Computed values

HSE06 hybrid DFT run on Al2In4AgLi5Te12 (space group I-4, #82) finished: calculated bandgap = 2.25 eV